Calculated properties

An O atom (bonded to 1 In, 1 Ga and 1 Zn; to 1 In, 1 Ga and 2 Zn without the defect; 2.65 Å from the defect) at interstitial H (charge +1; as a hydroxyl; nearest metals Zn at 2.5 Å, In at 2.6 Å, Zn at 2.6 Å, Ga at 2.7 Å and Zn at 2.9 Å) in low-density amorphous InGaZnO$_4$ (5.53 g/cm³) was studied in HSE06 on r2SCAN geometries (remark: such values missed their lab check; a learned potential made the glass; the structure isn't a minimum in HSE06; includes a lasting rearrangement of the glass), where its ¹⁷O quadrupolar coupling constant C_Q equals 5.62 MHz.
the reaction H2O* → OH* + H* on Al-terminated RuAl(100) precovered with 20.5 O per nm² (1.07 nm² cell) was studied in rev-vdW-DF2 (remark: this method missed its lab check on clean surfaces' barriers; the surface itself rearranges; an adsorbed state may be short-lived; the layer rearranges into a higher form than its reference, and a lower one may exist; the layer has a lower arrangement that the search missed; the barrier may be too high, as the path starts above the reactants' lowest state; may include a further rebuilding of the surface), where its reverse activation energy relative to the separately adsorbed products equals 4.07 eV.